DFT results

Formula & Symmetry & Case & Method & Volume [Å3/atom] \\
\hline
Sc6Sn2O & Fm-3m & - & DFT (LDA) & 18.6 \\
Ti4CN3 & Pmmm & - & optB88-vdW & 9.7 \\
PbS$_2$ & #58 & - & DFT-r2SCAN & 28.1 \\
Cs$_2$GeCl$_5$Br & #107 & +1.6% [110] uniaxial strain & PET-OMat-S (machine-learned potential) & 34.2 \\